formula & symmetry & method & result \\
\hline
Mn$_4$B$_2$S$_6$O$_{25}$ & P$\bar{3}$ & r2SCAN+U & 3d-projected electron count per Mn site in the occupied bands 5.1; mean energy of the filled manganese 3d states measured from the valence band edge -1.75 eV; 2p-projected electron count per B site in the occupied bands 1.1; mean energy of the filled boron 2p states measured from the valence band edge -7.88 eV; 3p-projected electron count per S site in the occupied bands 1.2; mean energy of the filled sulfur 3p states measured from the valence band edge -7.16 eV \\
Ba-Cu-Zn-Ga compound BaCuZnGa & R3m & r²SCAN & 4s-projected electron count per Ga site in the occupied bands 1.6; Ga 4s-band center vs. E$_F$ (occupied states) -6.37 eV; 4p-projected electron count per Ga site in the occupied bands 3.3; Ga 4p-band center vs. E$_F$ (occupied states) -2.43 eV \\
NpTl$_3$Sb$_2$Se$_6$ & C2/m & r2SCAN+rVV10 & 5s-projected electron count per Sb site in the occupied bands 1.9; mean energy of the filled antimony 5s states measured from the valence band edge -8.57 eV; 5p-projected electron count per Sb site in the occupied bands 2.4; 4p-projected electron count per Se site in the occupied bands 4.5; mean energy of the filled selenium 4p states measured from the valence band edge -2.88 eV \\
Mo-Zn compound Mo$_4$Zn$_5$ & I4/mmm & r²SCAN & 4d-projected electron count per Mo site in the occupied bands 5.6; Mo 4d-band center vs. E$_F$ (occupied states) -2.65 eV; 3d-projected electron count per Zn site in the occupied bands 9.9; Zn 3d-band center vs. E$_F$ (occupied states) -7.68 eV \\